PBEsol predicts that cobalt in P63/mmc (in biaxial tension in (0001), equal strains in the plane, free along its normal) has a Co–Co distance for the most elongated neighbor pair under 0% biaxial strain of 2.457 Å, a Co–Co distance for the most elongated neighbor pair under 0.8% biaxial strain of 2.477 Å, a Co–Co distance for the most elongated neighbor pair under 2% biaxial strain of 2.506 Å, a Co–Co distance for the most elongated neighbor pair under 4% biaxial strain of 2.556 Å, a Co–Co distance for the most elongated neighbor pair under 6% biaxial strain of 2.605 Å and a Co–Co distance for the most elongated neighbor pair under 8% biaxial strain of 2.654 Å.